Simulation summary

Si substituting for Mo at the asymmetric 60° grain boundary (-9 3 4)/(-5 -1 20) in C11b MoSi2 (lowest arrangement found, 6.63 antisite atoms per nm²) was studied in PBEsol (remark: not checked against measurements; a lower structure may exist), where its segregation energy averaged over the antisite atoms (from a substitutional site in bulk MoSi2, negative = favourable) equals -2.67 eV.